Fe3Pd (Fm-3m), (110) surface by r2SCAN -> WF 4.65 eV
LaNi2Rh3 (P6/mmm), (20-21) surface, no spin by r2SCAN -> WF 3.92 eV
(213)-oriented tetragonal ScRh2Sb surface (No. 139) by r2SCAN -> WF 3.56 eV
(133)-oriented orthorhombic Zr6AgAu2 surface (No. 69) by PBEsol -> WF 3.95 eV
CsScPt3 (P-3m1), (0001) surface by r²SCAN+rVV10 -> WF 1.84 eV
(12-32)-oriented rhombohedral Nb7C6 surface (No. 148) by r2SCAN -> WF 3.65 eV
(11-20)-oriented hexagonal Fe3Sn surface by r2SCAN -> WF 4.15 eV
(110)-oriented monoclinic pentavanadium octasulfide surface (No. 12) by PBEsol -> WF 5.07 eV
(100)-oriented orthorhombic Mn6B5C surface (No. 38) by r2SCAN -> WF 4.06 eV
(013)-oriented orthorhombic Ni3Rh2 surface (No. 71) by r2SCAN -> WF 4.82 eV
Ni10Cu8O (P-3m1), (0001) surface by r2SCAN -> WF 5.80 eV
(023)-oriented orthorhombic InV2O5 surface (No. 63) by r2SCAN -> WF 4.29 eV
(0001)-oriented trigonal Na2Ga4Th4N5 surface (No. 164) by r²SCAN+rVV10 -> WF 2.91 eV
(111)-oriented monoclinic HfMo7 surface (No. 12) by r2SCAN -> WF 3.85 eV
(041)-oriented orthorhombic KNiIn4 surface (No. 63), spin-unpolarized by r2SCAN -> WF 3.49 eV
(10-12)-oriented hexagonal Ac5Si3 surface (No. 193) by r2SCAN -> WF 2.84 eV
(001)-oriented monoclinic NiRuSbTe3 surface (No. 4) by r2SCAN -> WF 4.86 eV
Zr4BN (P-4m2), (001) surface by r2SCAN -> WF 3.21 eV
(001)-oriented orthorhombic FeIrSi surface (No. 62) by r2SCAN -> WF 4.71 eV
Sm2ReBC (Pnma), (011) surface by r2SCAN -> WF 2.04 eV
(11-20)-oriented hexagonal Hf5BSb3 surface (No. 193) by r2SCAN -> WF 4.24 eV
(410)-oriented orthorhombic titanium monosilicide surface (No. 62) by r2SCAN -> WF 4.45 eV
(100)-oriented orthorhombic LaNiSi2 surface (No. 63), spin-unpolarized by r2SCAN -> WF 3.77 eV
(331)-oriented cubic LiCuAl2 surface (No. 225) by r2SCAN -> WF 3.49 eV
(112)-oriented tetragonal iron platinum surface (No. 141) by r2SCAN -> WF 5.09 eV
(001)-oriented orthorhombic iron monoaluminide surface (No. 74) by r2SCAN -> WF 4.46 eV
(21-30)-oriented hexagonal ZrGa2 surface (No. 194) by r2SCAN -> WF 4.01 eV
(111)-oriented Cu3Au-type Pd3Pb surface by r2SCAN -> WF 4.53 eV
(101)-oriented tetragonal VGa3 surface (No. 139) by r²SCAN+rVV10 -> WF 4.48 eV
Zr6CN (P-31c), (11-24) surface by r2SCAN -> WF 3.15 eV
(101)-oriented orthorhombic ScFeB2 surface (No. 62) by r2SCAN -> WF 3.34 eV
(210)-oriented B2 rhodium aluminide surface (No. 221) by r2SCAN -> WF 4.26 eV